DFT results

Formula, Case, Theory, Remark, Result
"Nb adatom on free-standing 1H-WSe2 monolayer with a WSe_6 vacancy, one W removed with all six nearest Se", -, r2SCAN+rVV10, not checked against measurements; the top is a crossing of two electronic states; the empty opening is metastable; leaving the opening costs more, through-plane migration barrier across the sheet from the landing site 0.55 eV
Cu at the Mo(110)/TaN(0001) coincidence interface with N-terminated WC-type TaN, "ground-state solute site, one solute per 1.05 nm² of interface, lattice-matched at 15:14 surface cells with a 0.4° twist, TaN strained by 1.4% and -0.7%", r2SCAN, "an idealized interface, with no sites tried inside the TaN", minimum Cu-Mo distance from the solute 2.65 Å; q_Bader of the Cu solute -0.43 e; atomic volume of the Cu solute (Voronoi) 15.7 Å^3
"In-Ga-Zn oxide (amorphous, 2:1:2 metal atomic ratio)", "O atom (bonded to 2 In and 2 Zn; 2.93 Å from the defect) at interstitial H (charge -1; as a hydroxyl; nearest metals In at 2.6 Å, Zn at 2.6 Å, Zn at 2.6 Å, In at 2.7 Å and In at 2.8 Å)", HSE06 on r2SCAN geometries, "such values missed their lab check; a learned potential made the glass; it may ionize in a larger cell; metals trap two of the electrons, and in HSE06 such forms are almost never as stable as charge +1", ¹⁷O quadrupole coupling constant (C_Q) 2.16 MHz
"loss of one H atom from adsorbed HCHO to the Mo(110) surface, leaving HCO* and H*, at a CO precoverage of 12.5 per nm²", in-plane cell area 1.12 nm², optB88-vdW//rev-vdW-DF2, "the same calculation in rev-vdW-DF2 missed its lab check on clean surfaces' barriers; the barrier may be too high, as the path starts above the reactants' lowest state; any barrier to entering the layer is left out", TS energy vs. gas-phase reactant -0.14 eV